| Formula | Space group | Functional | Energy of formation [eV per atom] |
|---|---|---|---|
| hexagonal YZrCu2Ga2 intermetallic | P-6m2 | PET-OMat-S (machine-learned potential) | -0.50 |
| rhombohedral Ca2Al3GaB4O14 | R3 | MACE-MPA-0 (machine-learned potential) | -2.90 |
| monoclinic aluminum vanadium oxide AlVO3 | C2/m | PBEsol | -2.65 |
| hexagonal hafnium niobium boride Hf2NbB6 | P6/mmm | r2SCAN | -0.97 |